{"formula": "TaNb2MoAs4", "sg": "Pmm2", "xc": "GGA-PBEsol", "remark": "doubtful: the average over energy may be far from the value at the Fermi level itself, and can even change the other way", "electronic density of states near the Fermi level (within about 0.2 eV) [states/eV per atom]": 0.377}
{"formula": "NiMnGe", "sg": "P63/mmc", "case": "↑↑↓↓ spin order", "xc": "WC", "max. atomic spin moment ms [Bohr magnetons]": 2.893, "energy relative to the solution from a ferromagnetic initial guess [meV per Mn atom]": 6.866}
{"formula": "Ni6PdIr2Pt3", "sg": "Pmm2", "xc": "HSE", "remark": "doubtful: the cell isn't fully relaxed", "formation energy from the elements [eV atom⁻¹]": -0.2}
{"formula": "C2N2S3", "sg": "Pnma", "case": "6 GPa", "xc": "r2SCAN+D3(BJ)", "calculated band gap [eV]": 2.3}
{"formula": "SnO (tin(II) oxide)", "sg": "Pmn21", "measured": "SnO (P4/nmm): band gap 0.7 eV (indirect, approximate)", "xc": "HSE06+D3(BJ)", "calculated band gap [eV]": 2.1}
{"formula": "Ti2VSi3C6", "sg": "P3m1", "xc": "r²SCAN", "optical reflectivity at a wavelength of 589 nm [%]": 35.80, "index of refraction at 589 nm": 3.816, "extinction coefficient at 589 nm": 0.764, "index of refraction at 193 nm": 1.788, "extinction coefficient at 193 nm": 1.816}
{"formula": "Si2H2Cl4", "sg": "P21/c", "xc": "TASK", "remark": "doubtful", "directionally averaged hole effective mass (harmonic mean) [mₑ]": 6.424}
{"formula": "CSe2 (carbon diselenide)", "sg": "Pna21", "xc": "mBEEF", "remark": "doubtful: it includes the strain energy of another functional's geometry", "total energy with respect to the Pnma structure [meV/atom]": 0.16}
{"formula": "Sn2Nb5V", "sg": "P-4m2", "xc": "PET-OMat-S (machine-learned potential)", "mean atomic volume [Å³/atom]": 18}
{"formula": "Ca3BaLiB3N6", "sg": "R-3m", "xc": "PET-MAD-S 1.6 (machine-learned potential)", "polycrystalline shear modulus in the Voigt-Reuss-Hill approximation [GPa]": 46.79, "Young's modulus E in the Hill approximation [GPa]": 118.3, "elastic modulus C11 [GPa]": 136.0, "elastic modulus C12 [GPa]": 40.56, "elastic modulus C13 [GPa]": 63.49, "elastic modulus C33 [GPa]": 152.5}
{"formula": "In5AgAuPd5", "sg": "Cm", "case": "under biaxial strain of +1% in the (100) plane", "xc": "GGA-PBEsol", "electronic density of states near the Fermi level (within about 0.4 eV) [states/eV per atom]": 0.390, "strain energy Es [meV/atom]": 2.167, "mean in-plane normal stress in the tension-positive convention [GPa]": 1.797}
{"formula": "AlB2-type tungsten diboride", "xc": "GGA-PBEsol", "formation energy from the elements [eV atom⁻¹]": -0.1}